Computed values

compound & system & method & isotropic ¹¹B hyperfine coupling a [MHz] & axial ¹¹B hyperfine coupling b (A∥ = a + 2b) [MHz] & quadrupole coupling eQVzz/h of ¹¹B [MHz] & net spin on the atom (in its Voronoi cell) [electrons] \\
\hline
h-boron nitride & vacancy–silicon defect pair (Va_{N}–Si_{B}), at the measured lattice, charge +1, spin 1/2, about C2 symmetry, nucleus: B with 3 N at 1.43 to 1.44 Å, 2.45 Å from the atom with the most spin, mean of 2 alike & PBEsol on HSE06 geometries & 12.0 & 1.74 & 3.43 & 0.012 \\